Simulation summary

Within TASK, a regular As-As bond with added H near the interface of Al2O3 on As-terminated In0.5Ga0.5As(001) (1.2 Å into the In0.5Ga0.5As from interface 2, the lower As-terminated (001) face of In0.5Ga0.5As against Al2O3) (remark: one site in one model; one charge is only metastable; the passivant doesn't stay bonded at the defect; includes a wider rearrangement of the stack; the same calculation in HSE06 missed its lab check) is found to have a trap energy ET − EV for the +2/+1 transition, with respect to the In₀.₅Ga₀.₅As valence band of -1.98 eV.